Computed values

Q: What does DFT-LDA give for a Ge substitutional on Ga (site 1 of 2) in InGa2Al3N6 (space group #156) (site fraction 1/6) (remark: doubtful: it includes the strain energy of another functional's geometry)?
A: The substitution energy E_sub is 1.73 eV.

Q: What does DFT (PBEsol) give for a Pb substitutional on Bi in tetragonal scheelite bismuth vanadate (site fraction 1/4)?
A: The substitution energy E_sub is 1.36 eV.

Q: What does PET-MAD-S 1.6 (machine-learned potential) give for a Hf substitutional on Y in YGe3 (space group #15) (site fraction 1/8)?
A: The substitution energy E_sub is 1.10 eV.

Q: What does DFT (r2SCAN) give for a Sb substitutional on S (site 2 of 3) in Cd5ZnS5Se (space group #3) (site fraction 1/10) (remark: doubtful: it includes the strain energy of another functional's geometry)?
A: The substitution energy E_sub is 2.55 eV.

Q: What does DFT (PBEsol) give for Cd substituting for Al (next to 4 As) in Ga2Al2SbAs3 (space group C2) (1 in 12)?
A: The substitution energy E_sub is 0.90 eV.

Q: What does DFT (PBE) give for Sb substituting for Re in CsGaRe2O6 (space group P4/mmm) (1 in 6) (remark: doubtful: it includes the strain energy of another functional's geometry)?
A: The substitution energy E_sub is -0.44 eV.

Q: What does PW91 give for a Bi substitutional on Te (next to 3 Be and 1 Cd) in BeCd2Te3 (space group #156) (site fraction 1/12) (remark: doubtful: it includes the strain energy of another functional's geometry)?
A: The substitution energy E_sub is 1.82 eV.

Task: estimate the SevenNet-l3i5 (machine-learned potential) result for S substituting for N in Ca2NCl (space group P-3m1) (1 in 9).
Answer: substitution energy E_sub -1.47 eV

Task: estimate the r2SCAN+rVV10 result for a S substitutional on P (next to 6 Mn and 3 Ni) in MnNiP (space group #189) (site fraction 1/9) (remark: doubtful: it includes the strain energy of another functional's geometry).
Answer: substitution energy E_sub 0.79 eV

Task: estimate the PET-OMat-S (machine-learned potential) result for a B substitutional on Si (next to 4 C) in Si4C3Ge (space group #6) (site fraction 1/16).
Answer: substitution energy E_sub 1.43 eV

Task: estimate the PBE+D3(BJ) result for a Bi substitutional on Ta in TaMoS3Te (space group #156) (site fraction 1/4).
Answer: substitution energy E_sub 4.49 eV

Task: estimate the MACE-MPA-0 (machine-learned potential) result for a W substitutional on Ti in D019 Ti3Ga (site fraction 1/18).
Answer: substitution energy E_sub 0.22 eV